| Compound | Space group | Case | Functional | Remark | VBM depth below vacuum [eV] |
|---|---|---|---|---|---|
| Mg2AgAlS4 | I-42m | (100) surface, 14.2 Å film | HSE06 | - | 6.93 |
| InAl2As2Sb | I-4m2 | (100) surface, 6.3 Å film | LDA | - | 5.03 |
| PtSn$_{2}$S$_{6}$ | - | neutral vacancy on the S sublattice (V$_\text{S}$) (next to 1 Pt and 2 Sn) in a sheet, cell size N$_{atoms}$ = 27 | HSE12 | doubtful | 6.47 |
| Hg2SeTe | P-4m2 | (100) surface, 6.7 Å film | HSE06 | - | 5.41 |
| UO$_{2}$Br | - | nanosheet | HSE06 | - | 7.79 |
| Cd2Zn3Se5 | I-4m2 | (100) surface, 8.2 Å film | HSE06 | - | 6.23 |
| ZnBaSi | P6$_{3}$/mmc | (11-20) slab, 8.6 Å thick film | BEEF-vdW | - | 3.22 |
| Ba$_{2}$PI | R-3m | (11-20) slab, 4.7 Å thick film | HSE12+SOC | - | 3.58 |
| BaAgAsTe3 | P21/m | (110) surface, 7.8 Å film | rev-vdW-DF2 | - | 4.29 |
| In$_{2}$ZnGeN$_{4}$ | I-42m | (100) slab, 11.9 Å thick film | HSE06 | - | 6.19 |
| ZrHf$_{2}$S$_{4}$Se$_{2}$ | - | neutral vacancy on the Hf sublattice (V$_\text{Hf}$) (site 2 of 2) in a sheet, cell size N$_{atoms}$ = 36 | HSE06 | doubtful | 6.80 |
| cadmium oxide (CdO) | - | film, in (110) orientation,, approximately 11 Å thick, with Mg on the outermost Cd sites | HSE06 | - | 5.75 |
| Sc$_{2}$YN$_{3}$ | P4/nmm | (100) slab, 9.8 Å thick film | HLE16 | - | 3.80 |
| CdCsAs | - | film, in (100) orientation,, slab thickness of about 9 Å, indexed in the ordered cell, As atoms nearest the surface replaced with Bi | SCAN+rVV10 | - | 2.86 |
| Au2BaGeTe4 | I222 | (010)-oriented surface, film thickness 11.9 Å | HSE06 | - | 5.80 |
| VZnAgO$_{4}$ | - | film, in (100) orientation,, approximately 8 Å thick, with S on the outermost O sites | HISS | - | 7.52 |